Crystal	Case	Method	Remark	Result
gas-phase silyl group transfer between InCl₃ and Si₂H₆ producing In(SiH₃)Cl₂ and SiH₃Cl	-	PW6B95-D3(BJ)//ωB97X-D3(BJ)	not checked against measurements	molar reaction enthalpy Δ_rH at T = 298 K -35.6 kJ/mol
the gas-phase reaction Al(EtCp)(CH3)2 → Al(EtCp) + C2H6	-	CCSD(T)//PBE0-D3(BJ)	not checked against measurements	enthalpy change for the reaction at 298 K 48.3 kJ/mol
the gas-phase abstraction AlH(CH3)2 + Cl → Al(CH3)2 + HCl	-	r2SCAN-D4//ωB97X-D3(BJ)	-	molar reaction enthalpy Δ_rH at T = 298 K -87.1 kJ/mol
the gas-phase reaction SbH2Et → SbH + C2H6	-	ωB97M-V//PBE0-D3(BJ)	not checked against measurements	ΔH(298 K) of reaction 61.8 kJ/mol; reaction Gibbs energy, Δ_rG, at T = 298 K and p = 1 bar 25 kJ/mol; reaction Gibbs energy, Δ_rG, at T = 500 K and p = 1 bar -1 kJ/mol; reaction Gibbs energy, Δ_rG, at T = 700 K and p = 1 bar -25 kJ/mol
gas-phase reaction Al(N(CH3)2)2(MeCp) → Al(N(CH3)2)(MeCp) + N(CH3)2	-	r2SCAN+rVV10//PBE0-D3(BJ)	not checked against measurements	enthalpy change for the reaction at 298 K 322.9 kJ/mol
gas-phase reaction AlH(CH3)2 → AlH(CH3) + CH3	-	r2SCAN+rVV10//PBE0-D3(BJ)	not checked against measurements	enthalpy change for the reaction at 298 K 320.1 kJ/mol
the gas-phase reaction CH2NH → HCN + H2	-	ωB97M-V//PBE0-D3(BJ)	not checked against measurements	enthalpy change for the reaction at 298 K 51.8 kJ/mol
gas-phase reaction SiMeCl3 + H2O → SiCl3(OH) + CH4	-	ωB97M-V//PBE0-D3(BJ)	-	ΔH(298 K) of reaction -88.9 kJ/mol; reaction Gibbs energy, Δ_rG, at T = 298 K and p = 1 bar -89 kJ/mol; reaction Gibbs energy, Δ_rG, at T = 500 K and p = 1 bar -88 kJ/mol; reaction Gibbs energy, Δ_rG, at T = 700 K and p = 1 bar -88 kJ/mol
gas-phase ligand exchange Ru(Me-amd)2(CO)2 + Al(CH3)3 → Ru(Me-amd)(CH3)(CO)2 + Al(Me-amd)(CH3)2	Me-amd: N,N'-dimethylacetamidinate	PBE0-D3(BJ)//ωB97X-D3(BJ) (ωB97X-V for some structures)	not checked against measurements	molar reaction enthalpy Δ_rH at T = 298 K -65.9 kJ/mol
gas-phase reaction AsH2(OEt) → AsH2(OH) + C2H4	-	PBE0-D3(BJ)	not checked against measurements	ΔH(298 K) of reaction 80.2 kJ/mol; reaction entropy change at 298 K, 1 bar 156 J/(mol K)
gas-phase addition reaction of MoO₂Br₂ with BCl₃ giving MoO(BCl₂O)Br₂Cl	-	r2SCAN-D4//ωB97X-D3(BJ)	not checked against measurements	molar reaction enthalpy Δ_rH at T = 298 K -50.0 kJ/mol
gas-phase reaction Zr(CH3)2Cp2 → Zr(CH3)Cp2 + CH3	-	r2SCAN+rVV10//PBE0-D3(BJ)	not checked against measurements	enthalpy change for the reaction at 298 K 243.4 kJ/mol
oxo-transfer reaction Co(CO)₂(NO) + N₂O → CoO(CO)₂(NO) + N₂ in the gas phase	-	PW6B95-D3(BJ)//ωB97X-D3(BJ)	the same calculation in ωB97M-V missed its lab check on transition metals' reaction enthalpies; spin-contaminated; a species has a lower, rearranged form	molar reaction enthalpy Δ_rH at T = 298 K -81.8 kJ/mol
the gas-phase abstraction InCl3 + CH3 → InCl2 + CH3Cl	-	r2SCAN-D4//ωB97X-D3(BJ)	-	molar reaction enthalpy Δ_rH at T = 298 K 13.6 kJ/mol
the gas-phase reaction CH3C(O)CHCO → OCCHCO + CH3	-	rev-vdW-DF2//PBE0-D3(BJ)	not checked against measurements	enthalpy change for the reaction at 298 K 331.2 kJ/mol
vapor-phase SiCl₂ insertion into a bond of AlH(CH₃)₂ producing AlH(SiCl₂CH₃)(CH₃)	-	r2SCAN-D4//ωB97X-D3(BJ)	-	molar reaction enthalpy Δ_rH at T = 298 K -165.1 kJ/mol